DFT results

When Y5RuIr4 (space group P4/mmm) is calculated with r2SCAN, the Y–Ru nearest-neighbor distance is 2.94 angstrom and the Y–Ir nearest-neighbor distance is 2.95 angstrom.